With DFT (PBEsol), we obtain for Mn2PtNi9 (Cmmm, orthorhombic) an a-axis length of 5.009 Å, a unit-cell edge length b of 15.05 Å and a unit-cell parameter c of 3.536 Å. With HSE06 hybrid DFT, we obtain for Hf2PdSi2 (Immm, orthorhombic) a density of electronic states g(E) within roughly 0.2 eV on either side of the Fermi level of 0.394 states/eV per atom.